Cs2CdSeSO6 in R-3m, R-3m order with 0% unlike pairs
functional: r2SCAN
formation energy from the elements: -1.56 eV per atom

Cu2AuAl in No. 216
functional: PBEsol
formation energy from the elements: -0.23 eV per atom